DFT results

According to DFT-r2SCAN, Na2La2Se3S [Cm] (remark: doubtful) has an electron effective mass of 0.63 m_0.
According to DFT-HSE06, MoMgSrCaO6 [F-43m, No. 216] has an electron effective mass of 1.05 m_0.
At the vdW-DF3-opt1 level, ScAsO4 [P2/c, No. 13] shows an electron effective mass of 0.85 m_0.
At the DFT-r2SCAN level, Hf3Mg2GeO10 [Cm, No. 8] shows an electron effective mass of 0.63 m_0.
According to rSCAN, the rubidium gold silicide RbAu3Si [R3m, No. 160] (remark: doubtful: the gap is so narrow that the bands may be inverted) has an electron effective mass of 0.27 m_0.
At the OFR2 level, the cesium rubidium potassium selenide CsRbK2Se2 [P4mm, No. 99] shows an electron effective mass of 0.29 m_0.
At the r2SCAN+D3(BJ) level, BiSb3Se6 [Pm, No. 6] shows an electron effective mass of 0.14 m_0.
At the DFT (LDA) level, ZrAuAgLi2S4 [I222, No. 23] shows an electron effective mass of 0.35 m_0.
At the DFT-r2SCAN level, Sr4Se2BrCl3 [Cm, No. 8] (remark: doubtful) shows an electron effective mass of 0.58 m_0.
At the DFT-PBEsol level, Sc3InYN5 [R3m] shows an electron effective mass of 0.34 m_0.
At the DFT-r2SCAN level, BeMgCd4Se5Te [Cm, No. 8] shows an electron effective mass of 0.15 m_0.
According to SOGGA, the potassium rubidium thallium iodide KRbTlI3 [C2/c, No. 15] (remark: doubtful) has an electron effective mass of 0.40 m_0.
According to rSCAN, the zinc mercury sulfide ZnHg3S4 [R3m, No. 160] (remark: doubtful: the gap is so narrow that the bands may be inverted) has an electron effective mass of 0.03 m_0.
At the DFT-r2SCAN level, Pb4MgSSe4 [R3m, No. 160] shows an electron effective mass of 0.76 m_0.
According to DFT-PBEsol, the potassium lanthanum bismuth sulfide K2LaBiS4 [P2/m, No. 10] has an electron effective mass of 0.41 m_0.
According to DFT-HSE06, half-Heusler CoVGe has an electron effective mass of 1.60 m_0.
At the WC level, LiNbO3-type MgTiO3 [R3c] shows an electron effective mass of 1.81 m_0.
At the r2SCAN+D4 level, the cesium potassium lithium antimonide Cs3K2LiSb2 [R-3m, No. 166] shows an electron effective mass of 0.21 m_0.
At the DFT-r2SCAN level, the cesium yttrium selenide CsYSe2 [P-3m1, No. 164] shows an electron effective mass of 0.51 m_0.
At the DFT-PBEsol level, the magnesium cadmium mercury selenide Mg2CdHgSe4 [I-4, No. 82] shows an electron effective mass of 0.12 m_0.
At the r2SCAN+D3(BJ) level, Sb2PS2 [C2/m] shows an electron effective mass of 0.19 m_0.
At the DFT-r2SCAN level, CsNa2I3 [P-3m1] shows an electron effective mass of 0.34 m_0.
At the SOGGA level, W4Se3STe4 [Cm, No. 8] (remark: doubtful) shows an electron effective mass of 0.60 m_0.
According to rMS-RPBEl, LuGe2NbO8 [I-4, No. 82] (remark: doubtful) has an electron effective mass of 1.93 m_0.
At the EV93 level, the potassium zinc oxide K2ZnO2 [I4/mmm, No. 139] shows an electron effective mass of 0.68 m_0.
According to DFT (LDA), Zn3Si2GeP6 [C2, No. 5] has an electron effective mass of 0.20 m_0.
At the PBEsol+U level, the cesium lithium zinc selenide CsLiZnSe2 [I-4m2, No. 119] shows an electron effective mass of 0.20 m_0.
At the OFR2 level, the cesium rubidium lithium sulfide CsRbLi2S2 [P4mm, No. 99] (remark: doubtful) shows an electron effective mass of 0.67 m_0.
According to DFT-r2SCAN, PdSr2TeO6 [C2/m, No. 12] has an electron effective mass of 2.59 m_0.
At the DFT-HSE06 level, Ge2S3Se [Pm] (remark: doubtful) shows an electron effective mass of 0.42 m_0.
According to mBJ, LaSbO4 [Cmmm, No. 65] has an electron effective mass of 0.51 m_0.
According to DFT-r2SCAN, the gold zinc aluminum telluride AuZn2AlTe4 [I-42m, No. 121] has an electron effective mass of 0.10 m_0.